Simulation summary

interstitial H near the interface of Al2O3 on In-terminated InP(001), 6.1 Å into the InP from interface 2, the lower cation-terminated (001) face of InP against Al2O3, bonded to 1 P at charge +1, bonded to 1 In at charge -1, Fermi level at the VBM of InP, against H2 molecules
functional: r2SCAN meta-GGA
remark: one site in one model; its depth differs with its charge; not checked against measurements
ΔHf (q = -1): 2.37 eV

O_i defect in amorphous In-Zn oxide, cation ratio In:Zn = 2:1, at a site where it rests at charge 0 as a peroxide ion, with O bonded to In at 2.21 Å, In at 2.27 Å, In at 2.27 Å, and O bonded to In at 2.09 Å, In at 2.36 Å, In at 2.64 Å, Fermi level at the conduction band minimum, against ½O2
functional: HISS
remark: a learned potential made the glass; not checked against measurements, and a related check on crystals missed; one site in one model; includes a lasting rearrangement of the glass
charged-state formation energy (q = -2): -1.50 eV